First-principles data

| Crystal | Symmetry | Case | Method | Remark | Result |
|---|---|---|---|---|---|
| single F-for-O substitution in a low-density model of amorphous InGaZnO4 at 5.24 g/cm³ | - | first shell of the O site before the defect is introduced: Ga at 1.83 Å, Zn at 1.98 Å, In at 2.05 Å | HISS | a learned potential made the glass; not checked against measurements; one site in one model | reaction energy ΔE for V_O (charge 0) + ½F2 → filled site (charge +1) with EF at the conduction band minimum (negative if favourable) -3.63 eV; reaction energy ΔE for V_O (charge +2) + ½F2 → filled site (charge +1) with EF at the conduction band minimum (negative if favourable) -5.55 eV |
| Si_Mo substitutional defect at the coincidence-site interface of tetragonal-phase MoSi2(110) and Ta-terminated WC-structured TaN(0001) | - | 0.71 nm² per antisite atom, 4:9 surface unit cells, rotation angle 0.1°, misfit strains of 2.8% and 2.5% taken up by TaN | r2SCAN | not checked against measurements; an idealized interface, with no sites tried inside the TaN; the host has moments that may be an artifact; the conductor would break within itself first | E_seg^FS, antisite from bulk MoSi2 to the MoSi2 fracture surface (negative = binding) -4.60 eV |
| gas-phase reaction ReO3Me + HF → ReO3F + CH4 | - | - | ωB97M-V//PBE0-D3(BJ) | not checked against measurements | enthalpy of reaction at 298 K -56.3 kJ/mol; reaction free energy at 298 K and 1 bar -55 kJ/mol; reaction free energy at 500 K and 1 bar -53 kJ/mol; reaction free energy at 700 K and 1 bar -51 kJ/mol |
| pseudomorphic Co on V(110) | - | - | r2SCAN+rVV10 | this method missed its lab check on wetting; the program warned about an electronic state; the slab's magnetism may be an artefact; the reference is hcp Co, though this method puts fcc lower | ΔE per atom for adding monolayer 1 from unstrained bulk metal (< 0 for wetting) -0.24 eV; formation energy of the first monolayer per unit area, from the bulk metal and the bare substrate -0.60 J m-2 |
| Si substituting for Co at the Σ5 (310)[001] symmetric tilt grain boundary in fluorite CoSi2 | - | substituting for Co 1.2 Å from the boundary plane, one antisite atom per 0.89 nm² | r2SCAN | not checked against measurements | solute binding energy relative to a substitutional site in bulk CoSi2, negative if bound -0.18 eV |
| gas-phase reaction ZnMe(NEt2) → Zn(NEt2) + Me | - | - | a collision-limit estimate on CCSD(T)//PBE0-D3(BJ) | not checked against measurements | log10(k∞,max/s⁻¹) at 200 °C -18.2; log10(k∞,max/s⁻¹) at 300 °C -11.8; log10(k∞,max/s⁻¹) at 400 °C -7.3 |
| gaseous W(CO)2 | - | name: dicarbonyltungsten | binary-encounter-Bethe (BEB) theory on Hartree-Fock orbitals with an ωB97M-V threshold | not checked against measurements; Hartree-Fock's electronic state may differ from DFT's | peak total electron-impact ionisation cross-section 11.6 Å²; electron energy at the ionization cross section maximum 76 eV |
| Ce-doped ZrO2 in the polar Pca2₁ phase, 12.5% of cation sites, with the dopants aggregated on neighbouring sites | - | no applied stress, Zr28Ce4O64 model cell, single-domain crystal, axis convention: 1 the longest axis, 3 parallel to P on the fluorite-referenced branch | LDA | not checked against measurements | second-order elastic constant C11 373 GPa; second-order elastic constant C22 390 GPa; second-order elastic constant C33 378 GPa; second-order elastic constant C23 143 GPa; second-order elastic constant C13 138 GPa; second-order elastic constant C12 161 GPa |
| MoCl5 adsorbate on Mo5Si3(110), Si-terminated | - | - | rev-vdW-DF2 | - | closest Mo(ads)–Si(surf) contact 2.65 Å; nearest-neighbor distance from adsorbate Mo to surface Mo 3.25 Å; closest Cl(ads)–Si(surf) contact 2.26 Å; closest Cl(ads)–Mo(surf) contact 2.46 Å; largest Mo-Cl bond length inside the adsorbate 2.57 Å |
| N-vacancy center plus extra S in the near-interface region of the Si3N4/Si(001) structure | - | at a depth of 0.1 Å in the Si from interface 1 | HSE06 | one site in one model | net magnetic moment (spin only) in charge state -1 0.00 Bohr magnetons; d(S–Si), shortest bond of the S atom, q = -1 2.169 Å; intrinsic atomic orbital (IAO) partial charge of S in charge state -1 -0.39 e |
| Ru atom inserted into amorphous Ta2O5 | - | +2 charge state, Fermi level at the middle of the gap, averaged over supercells using the most stable site in each | HSE06 on r2SCAN geometries | not checked against measurements; a learned potential made the glass | E_sol (ref. free Ru atom) -4.91 eV |
| initially clean Ge(100)-p(2×2) with buckled dimers after adsorption of 4.7 Br atoms per nm² | - | removal of one surface atom as GeBr4(g), lateral cell area of 1.28 nm² | RPBE//r2SCAN+rVV10 | not checked against measurements; an upper bound | minimum removal energy over the sites sampled, any ligands coming from the surface 2.77 eV |
| rutile SnO2 | P42/mnm | Nb on Sn's site next to Zn on Sn's site, charge -1, atom: Zn with 6 O at 2.04 to 2.32 Å, part of the defect | HSE06 ΔSCF on r2SCAN geometries | such values missed their lab check, which had only other elements | Zn 2p BE shift referenced to the zinc-on-tin defect with charge -2 0.96 eV |
| Sn adatom on a freestanding 2H-MoS2 monolayer | - | - | r2SCAN+rVV10 | - | equilibrium charge state at midgap 1 e |
| Te-substituted anatase TiO2 (4 Te on Ti sites per 8 formula units) | - | one special quasirandom structure, stress-free, space group P1, ideal anatase axes ordered a ≤ b, monodomain, fixed strain, T = 0 K | LDA | the same calculation in r2SCAN+rVV10 missed its lab check; the anatase cell is partly reconstructed; functionals give different forms of the anatase cell; the cell is polar, so this may be a frozen ferroelectric's response | lowest principal value of the static dielectric constant κ 25.8; intermediate principal static dielectric constant 31.0; static relative permittivity εr (maximum principal value) 50.1 |
| gaseous RuI2(CO)2 | - | name: dicarbonyldiiodoruthenium | ωB97M-V//ωB97X-D3(BJ) | not checked against measurements | vertical ionisation energy (VIE) 8.65 eV; ionization energy (adiabatic) 8.56 eV; electron affinity (adiabatic) 3.24 eV |
| the gas-phase dissociative ionization e⁻ + BCl3 → BCl2 + Cl⁺ + 2 e⁻ | - | - | ωB97M-V//ωB97X-D3(BJ) | not checked against measurements | minimum energy thermochemically required for the reaction at 0 K 18.15 eV |
| Hf2Pd2In | P4/mbm, No. 127 | - | LAK | not checked against measurements; the lattice has imaginary phonons at 295 K in one or more functionals | ballistic conductance per unit area across the (001) plane 0.714 ×10¹⁵ S/m²; ballistic conductance per unit area across the (100) plane 0.282 ×10¹⁵ S/m²; ballistic conductance per unit area across the (110) plane 0.259 ×10¹⁵ S/m²; ballistic conductance per unit area across the (101) plane 0.662 ×10¹⁵ S/m²; ballistic conductance per unit area across the (111) plane 0.625 ×10¹⁵ S/m²; average Sharvin conductance per unit area over all plane orientations 0.460 ×10¹⁵ S/m² |
| substitutional Hf (Ru site, 4.2 Å deep) in Ru/Si-terminated RuSi(110) (CsCl prototype) | - | - | BEEF-vdW on rescaled rev-vdW-DF2 geometries | the same calculation in rev-vdW-DF2 missed its lab check on pure metals | substitutional energy of Hf at the Ru site (μ_Hf and μ_Ru from the pure solids) 1.70 eV |
| N vacancy near the heterointerface of Al0.5Ga0.5N grown pseudomorphically on GaN(0001) | - | 6.2 Å into the GaN from interface 2 (N-face (000-1) GaN against Al0.5Ga0.5N), site bonded to 4 Ga | HSE06 | one site in one model; shallow levels aren't counted | equilibrium trap charge state with the Fermi level at Ev of GaN 3 e; favored charge state under n-type-limit conditions, EF = EC of GaN -1 e |
| clean m-HfO2(-111) | - | Mo atom (bonded to 6 C) of intact adsorbed Mo(CO)6, coverage 0.76 × 10¹⁴ cm⁻² | PBEsol ΔSCF on r2SCAN+rVV10 geometries | not checked against measurements; less sure for a transition metal in a compound | core-level Mo 3d5/2 binding-energy shift (relative to Mo bonded to 6 C in gaseous hexacarbonylmolybdenum) -1.74 eV |
| gas-phase dissociative ionization e⁻ + SiF3(StBu) → SiF2(StBu)⁺ + F + 2 e⁻ | - | - | ωB97M-V//ωB97X-D3(BJ) | not checked against measurements | minimum energy thermochemically required for the reaction at 0 K 13.94 eV |
| nitrogen diffusion along the (11-21)[1-100] symmetric tilt grain boundary in hexagonal close-packed ruthenium | - | - | PBEsol | the same calculation in r2SCAN missed its lab check | nitrogen interstitial migration energy in the [1-100] direction 0.95 eV; nitrogen interstitial migration energy in the [11-2-6] direction 0.95 eV |
| the gas-phase reaction Ti(NEt2)(OMe)3 → Ti(OMe)3 + NEt2 | - | - | a collision-limit estimate on ωB97M(2)//PBE0-D3(BJ) | not checked against measurements | log10(k∞,max/s⁻¹) at 200 °C -11.2; log10(k∞,max/s⁻¹) at 300 °C -5.5; log10(k∞,max/s⁻¹) at 400 °C -1.5 |
| amorphous In-Zn oxide (In:Zn = 2:1) | - | O atom (bonded to 1 In and 3 Zn; 2.62 Å from the defect) at an O vacancy holding one H (charge -1; as H on metal; the missing O was bonded to 3 In and 1 Zn; nearest metals Zn at 1.8 Å, In at 1.8 Å, In at 2.2 Å, Zn at 2.9 Å and In at 3.2 Å) | r2SCAN | not checked against measurements; a learned potential made the glass; it may ionize in a larger cell; metals trap two of the electrons, and in HSE06 such forms are almost never as stable as charge +1; without the cell's charged background, about 0.2 eV higher per unit of positive charge; with the core hole its sign may differ | ΔEB(O 1s, initial state) with respect to the pristine-film O average -0.08 eV; initial-state O 1s core-level binding energy shift relative to the same atom in the defect-free structure 0.38 eV |
| single Ti adatom at an A step (with a square microfacet) of Ni(111) | - | - | transition-state theory on RPBE | the same calculation in r2SCAN+rVV10 missed its lab check on barriers; the prefactor is assumed, and may be tenfold off; only a scale, as the barrier is under 3 kT | frequency per pathway of exchange descent at the step edge at 400 °C 2.3e+11 s⁻¹ |
| gaseous Mo(EtCp)2⁻ | - | doublet, anion of: bis(ethylcyclopentadienyl)molybdenum | ωB97X-D3(BJ) | - | zero-point vibrational energy 7.570 eV |
| bulk ScF3 | Pm-3m | etch reaction ScF3(s) + 2 CH4(g) → ScF(CH3)2(g) + 2 HF(g) | RPBE//r2SCAN+rVV10 | only r2SCAN+rVV10 has a lab check's verdict | energy change of the overall reaction per etched atom 7.70 eV |
| amorphous indium gallium zinc oxide with an atomic ratio of In:Ga:Zn = 1:1:4 | - | O atom (bonded to 1 In, 1 Ga and 2 Zn at 1.84 to 2.28 Å), pristine, quenched model 2 | LAK on r2SCAN geometries | such values missed their lab check; a learned potential made the glass | ¹⁷O C_Q 2.75 MHz |
| amorphous In-Zn mixed oxide with a molar In-to-Zn ratio of 1:1 | - | O atom (bonded to 3 In and 1 Zn at 1.92 to 2.20 Å), pristine, quenched model 3 | LAK on r2SCAN geometries | such values missed their lab check; a learned potential made the glass | ¹⁷O C_Q -1.15 MHz |
| gaseous Pd(acac) | - | name: (acetylacetonato)palladium | ωB97M-V//ωB97X-D3(BJ) | - | contribution of palladium 4d atomic orbitals to the molecular orbital holding the excess electron in the relaxed anion 82 %; contribution of oxygen 2p atomic orbitals to the molecular orbital holding the excess electron in the relaxed anion 12 %; root-mean-square radius of the excess electron's orbital at the optimized anion geometry 1.4 Å |
| hydroxylated (0001) surface of α-Al2O3 at a bridging OH coverage of 15.3 nm⁻² | - | band of the bend of OH bonded to two Al (the 4th highest in wavenumber of 4 such; 3 modes per cell) at the reacting site after the step O-H* + Hf(MeCp)2Me(OMe) → O-Hf(MeCp)2(OMe)* + CH4, lateral cell size 1.4 nm² | PBEsol | not checked against measurements; the product may have lower forms; less sure, as it couples to atoms that were held | IR intensity per cell with the field normal to the surface 18 km/mol |